Computed values

Si-O bond breaking by F⁻(aq) in SiO₂ modeled as a Si(OH)F₂-OSiH₃ cluster, 4 added explicit waters, c(etchant) = 1 mol/L, along the associative path; LC-ωPBE-D3(BJ)/SMD//B3LYP-D4 (remark: this method missed its lab check); Gibbs energy of the reactant complex relative to the separated reactants (25 °C): 11.8 kJ/mol; Gibbs energy of the first intermediate relative to the separated reactants (adduct, 25 °C): -13.7 kJ/mol; Gibbs energy of the second transition state relative to the separated reactants (Si-O forms, 25 °C): 17.9 kJ/mol; Gibbs energy of the second intermediate relative to the separated reactants (adduct, 25 °C): 14.5 kJ/mol; Gibbs energy of the third transition state relative to the separated reactants (2 H transfers, 25 °C): 44.4 kJ/mol; Gibbs energy of the third intermediate relative to the separated reactants (adduct, 25 °C): 46.0 kJ/mol
HF-facilitated water attack on cluster-modeled SiO₂ (Si(OH)₂F-OSi(OH)₃) with Si-O bond rupture in an aqueous medium, 3 added explicit waters, c(etchant) = 1 mol/L, along the associative path; ωB97M-V/C-PCM//B3LYP-D4 (remark: this method missed its lab check; the change with temperature is unreliable); log10 of the Eyring rate per bond in s⁻¹ (80 °C, 1 mol/L of etchant): 0.0
a-InGaZnO (In:Ga:Zn = 3:1:1), O atom (bonded to 2 In and 1 Ga; 2.77 Å from the defect) at an O vacancy (charge 0; the missing O was bonded to 3 In and 1 Zn; nearest metals In at 1.8 Å, In at 2.1 Å, Zn at 2.4 Å, In at 2.4 Å and Ga at 2.9 Å); r²SCAN (remark: not checked against measurements; a learned potential made the glass; with the core hole its sign may differ); initial-state O 1s binding-energy shift (relative to its element's mean in the defect-free film): 0.46 eV; initial-state O 1s binding-energy shift (relative to the same atom without the defect): 0.49 eV
wurtzite AlN, Zn–Si complex (Zn_Al–Si_Al), charge 0, atom: Zn with 4 N at 2.00 to 2.08 Å, part of the defect; r²SCAN; Bader charge of Zn (ground state): 1.08 e
amorphous Si₃N₄ substrate covered with NH₂ at 4.3 per nm² and NH at 4.3 per nm², etch step (*N)2Si(OH)2 + H2O(g) → (*N)Si(OH)3 + *NH (H2O breaking the Si-N back bond; once the site has reacted with 1 H2O), 1.16 nm² slab cell, reaction at the Si with starting bonds of 1.65 and 1.66 Å to O and 1.74 and 1.74 Å to N, of which the 1.74 Å one is cleaved; HSE06-D3(BJ)//r2SCAN+rVV10 (remark: not checked against measurements; its edge-sharing tetrahedra may be unusually reactive; one patch of a glass that a learned potential made; one site of one small amorphous model; the surface is metastable, as it has a lower form); reaction energy (from the separated reactants to the product): -0.48 eV
MgO (Fm-3m), cleavage on the (111) plane, cut between atomic planes 1.21 Å apart, with O outermost on one side and Mg on the other; r²SCAN (remark: may depend on the slab's thickness); largest atomic magnetic moment (rigidly separated, far apart): 0.86 μB
clean GaP(001)-(2×4) mixed-dimer reconstruction, reaction H2O(g) → OH* + H* (dissociative adsorption; OH goes to the Ga atom and H to the P atom) at the two atoms of one dimer (bare Ga and bare P), simulation box cross-sectional area: 2.36 nm2; r2SCAN+rVV10 (remark: charges from the smooth valence density); Bader charge of the reacting Ga atom at the transition state: 0.69 e; Bader charge of the reacting P atom at the transition state: -0.73 e; Bader charge of the reacting O atom at the transition state: -1.20 e; Bader charge of the reacting H atom at the transition state: 0.24 e
HfSiO4 (I41/amd), B on Si's site next to F on O's site, charge +1, spin 1/2, about Cs symmetry, nucleus: Hf with 8 O at 2.04 to 2.38 Å, 2.38 Å from the atom with the most spin; DD-PBE0 on HSE06 geometries; net spin on the atom (in its Voronoi cell): -0.006 electrons